Calculated properties

amorphous InGaZnO4 (cooled at 270 K/ps), In atom (with a share of the trapped electrons; neighbours O at 2.12, 2.19, 2.27, 2.34 and 2.37 Å; nearest metal Ga at 2.76 Å; 2.04 Å from the defect) at an O vacancy (charge 0; the missing O was bonded to 2 In and 1 Ga; nearest metals Ga at 1.1 Å, In at 2.0 Å, In at 3.0 Å, Zn at 3.2 Å and In at 3.6 Å)
functional: r2SCAN
remark: a learned potential made the glass; includes a lasting rearrangement of the glass
change in s-orbital occupation in the atomic sphere relative to the same atom in the defect-free structure: 0.08

amorphous mixed oxide of indium, gallium and zinc in the atomic proportions 3:1:2, In atom (with a share of the trapped electrons; neighbours O at 2.11, 2.22, 2.23 and 2.41 Å; nearest metal In at 2.84 Å; 5.45 Å from the defect) at interstitial H (charge -1; as a hydroxyl; nearest metals Ga at 2.4 Å, In at 2.6 Å, Zn at 2.7 Å, In at 2.7 Å and In at 2.9 Å)
functional: r2SCAN
remark: a learned potential made the glass; metals trap two of the electrons, and in HSE06 such forms are almost never as stable as charge +1; includes a lasting rearrangement of the glass
change in s-orbital occupation in the atomic sphere relative to the same atom in the defect-free structure: 0.11

amorphous ternary oxide containing indium and gallium in a mole ratio of 3 to 1, In atom (with a share of the trapped electrons; neighbours O at 2.12, 2.22, 2.24, 2.27 and 2.61 Å; nearest metal In at 2.79 Å; 5.37 Å from the defect) at an O vacancy holding one H (charge -1; as H on metal; the missing O was bonded to 3 In and 1 Ga; nearest metals Ga at 1.6 Å, In at 2.3 Å, In at 2.6 Å, In at 3.0 Å and In at 3.6 Å)
functional: r2SCAN
remark: a learned potential made the glass; it may ionize in a larger cell; metals trap two of the electrons, and in HSE06 such forms are almost never as stable as charge +1
change in s-orbital occupation in the atomic sphere relative to the same atom in the defect-free structure: 0.12

amorphous mixed oxide of indium, gallium and zinc in the atomic proportions 2:1:1, In atom (with a share of the trapped electrons; neighbours O at 2.06, 2.08 and 2.18 Å; nearest metal In at 2.81 Å; 1.26 Å from the defect) at an O vacancy (charge 0; the missing O was bonded to 2 In and 2 Zn; nearest metals In at 1.3 Å, In at 1.8 Å, Zn at 2.3 Å, Zn at 2.7 Å and Ga at 3.5 Å)
functional: r2SCAN
remark: a learned potential made the glass; includes a lasting rearrangement of the glass
change in s-orbital occupation in the atomic sphere relative to the same atom in the defect-free structure: 0.14

amorphous mixed oxide of indium, gallium and zinc in the atomic proportions 2:1:2, In atom (with a share of the trapped electrons; neighbours O at 2.14, 2.18, 2.33 and 2.60 Å; nearest metal In at 2.81 Å; 4.12 Å from the defect) at interstitial H (charge -1; as a hydroxyl; nearest metals Zn at 2.3 Å, Zn at 2.4 Å, In at 2.5 Å, In at 2.7 Å and In at 3.3 Å)
functional: r2SCAN
remark: a learned potential made the glass; metals trap two of the electrons, and in HSE06 such forms are almost never as stable as charge +1; includes a lasting rearrangement of the glass
change in s-orbital occupation in the atomic sphere relative to the same atom in the defect-free structure: 0.15

amorphous mixed oxide of indium, gallium and zinc in the atomic proportions 4:2:3, In atom (with a share of the trapped electrons; neighbours O at 2.16, 2.18, 2.25 and 2.38 Å; nearest metal Zn at 2.70 Å; 5.1 Å from the defect) at interstitial H (charge -1; as a hydroxyl; nearest metals In at 2.4 Å, In at 2.5 Å, Ga at 2.9 Å, Ga at 2.9 Å and In at 3.1 Å)
functional: r2SCAN
remark: a learned potential made the glass; it may ionize in a larger cell; metals trap two of the electrons, and in HSE06 such forms are almost never as stable as charge +1; includes a lasting rearrangement of the glass
change in s-orbital occupation in the atomic sphere relative to the same atom in the defect-free structure: 0.18

amorphous In-Ga-Zn oxide (In:Ga:Zn = 10:1:1), In atom (with a share of the trapped electrons; neighbours O at 2.14, 2.16, 2.21 and 2.36 Å; nearest metal In at 2.69 Å; 2.25 Å from the defect) at an O vacancy holding one H (charge -1; as H on metal; the missing O was bonded to 3 In; nearest metals In at 2.1 Å, In at 2.2 Å, In at 2.3 Å, In at 2.6 Å and In at 3.6 Å)
functional: r2SCAN
remark: a learned potential made the glass; it may ionize in a larger cell; metals trap two of the electrons, and in HSE06 such forms are almost never as stable as charge +1
change in s-orbital occupation in the atomic sphere relative to the same atom in the defect-free structure: 0.17

amorphous ternary oxide containing indium and zinc in a mole ratio of 1 to 1, In atom (with a share of the trapped electrons; neighbours O at 2.13, 2.21, 2.29 and 2.36 Å; nearest metal Zn at 2.83 Å; 1.67 Å from the defect) at an O vacancy (charge 0; the missing O was bonded to 2 In and 1 Zn; nearest metals Zn at 1.7 Å, In at 1.7 Å, In at 2.1 Å, In at 3.2 Å and In at 3.4 Å)
functional: r2SCAN
remark: a learned potential made the glass
change in s-orbital occupation in the atomic sphere relative to the same atom in the defect-free structure: 0.12

amorphous mixed oxide of indium, gallium and zinc in the atomic proportions 1:1:2, In atom (with a share of the trapped electrons; neighbours O at 2.07, 2.27, 2.28 and 2.32 Å; nearest metal Zn at 2.56 Å; 1.97 Å from the defect) at an O vacancy holding one H (charge -1; as H on metal; the missing O was bonded to 1 In and 2 Zn; nearest metals Zn at 1.6 Å, Zn at 1.9 Å, In at 2.0 Å, Zn at 3.0 Å and Zn at 3.1 Å)
functional: r2SCAN
remark: a learned potential made the glass; it may ionize in a larger cell; metals trap two of the electrons, and in HSE06 such forms are almost never as stable as charge +1
change in s-orbital occupation in the atomic sphere relative to the same atom in the defect-free structure: 0.18

amorphous mixed oxide of indium, gallium and zinc in the atomic proportions 3:1:1, Ga atom (with a share of the trapped electrons; neighbours O at 1.85, 1.86 and 1.90 Å; nearest metal Ga at 2.34 Å; 5.69 Å from the defect) at interstitial H (charge -1; as a hydroxyl; nearest metals Ga at 2.5 Å, In at 2.7 Å, In at 3.0 Å, In at 3.0 Å and In at 3.3 Å)
functional: r2SCAN
remark: a learned potential made the glass; it may ionize in a larger cell; metals trap two of the electrons, and in HSE06 such forms are almost never as stable as charge +1; includes a lasting rearrangement of the glass
change in s-orbital occupation in the atomic sphere relative to the same atom in the defect-free structure: 0.07

amorphous In-Ga oxide (In:Ga = 1:2), Ga atom (with a share of the trapped electrons; neighbours O at 1.87, 1.89 and 1.93 Å; nearest metal In at 2.69 Å; 4.56 Å from the defect) at interstitial H (charge -1; as a hydroxyl; nearest metals Ga at 2.5 Å, In at 2.6 Å, Ga at 2.6 Å, In at 2.8 Å and Ga at 2.9 Å)
functional: r2SCAN
remark: a learned potential made the glass; metals trap two of the electrons, and in HSE06 such forms are almost never as stable as charge +1; includes a lasting rearrangement of the glass
change in s-orbital occupation in the atomic sphere relative to the same atom in the defect-free structure: 0.07

amorphous mixed oxide of indium, gallium and zinc in the atomic proportions 1:4:1, Ga atom (with a share of the trapped electrons; neighbours O at 1.87, 1.91 and 1.92 Å; nearest metal In at 2.67 Å; 1.65 Å from the defect) at an O vacancy (charge 0; the missing O was bonded to 1 In and 1 Ga; nearest metals Ga at 1.6 Å, In at 1.7 Å, Ga at 2.8 Å, Zn at 3.0 Å and Ga at 3.7 Å)
functional: r2SCAN
remark: a learned potential made the glass
change in s-orbital occupation in the atomic sphere relative to the same atom in the defect-free structure: 0.09

amorphous mixed oxide of indium, gallium and zinc in the atomic proportions 1:2:1, In atom (with a share of the trapped electrons; neighbours O at 2.16, 2.34, 2.40 and 2.64 Å; nearest metal Ga at 2.94 Å; 2.52 Å from the defect) at an O vacancy holding one H (charge -1; as H on metal; the missing O was bonded to 1 In and 2 Ga; nearest metals Ga at 1.9 Å, In at 2.5 Å, Ga at 2.7 Å, In at 3.0 Å and In at 3.6 Å)
functional: r2SCAN
remark: a learned potential made the glass; metals trap two of the electrons, and in HSE06 such forms are almost never as stable as charge +1; includes a lasting rearrangement of the glass
change in s-orbital occupation in the atomic sphere relative to the same atom in the defect-free structure: 0.32

amorphous ternary oxide containing gallium and zinc in a mole ratio of 1 to 1, Ga atom (with a share of the trapped electrons; neighbours O at 1.88, 1.90 and 1.94 Å; nearest metal Ga at 2.41 Å; 4.46 Å from the defect) at interstitial H (charge -1; as a hydroxyl; nearest metals Ga at 2.4 Å, Ga at 2.5 Å, Zn at 2.5 Å, Ga at 2.7 Å and Ga at 2.9 Å)
functional: r2SCAN
remark: a learned potential made the glass; metals trap two of the electrons, and in HSE06 such forms are almost never as stable as charge +1; includes a lasting rearrangement of the glass
change in s-orbital occupation in the atomic sphere relative to the same atom in the defect-free structure: 0.10

non-crystalline Ga2O3, Ga atom (with a share of the trapped electrons; neighbours O at 1.85, 1.92 and 1.97 Å; nearest metal Ga at 2.41 Å; 2.47 Å from the defect) at interstitial H (charge -1; as a hydroxyl; nearest metals Ga at 2.4 Å, Ga at 2.5 Å, Ga at 2.5 Å, Ga at 2.6 Å and Ga at 2.9 Å)
functional: r2SCAN
remark: a learned potential made the glass; metals trap two of the electrons, and in HSE06 such forms are almost never as stable as charge +1
change in s-orbital occupation in the atomic sphere relative to the same atom in the defect-free structure: 0.12

amorphous In-Zn oxide (In:Zn = 1:5), In atom (with a share of the trapped electrons; neighbours O at 2.08, 2.13 and 2.18 Å; nearest metal In at 2.98 Å; 1.76 Å from the defect) at an O vacancy (charge 0; the missing O was bonded to 3 In; nearest metals In at 1.8 Å, In at 1.9 Å, In at 2.3 Å, Zn at 3.1 Å and Zn at 3.2 Å)
functional: r2SCAN
remark: a learned potential made the glass
change in s-orbital occupation in the atomic sphere relative to the same atom in the defect-free structure: 0.10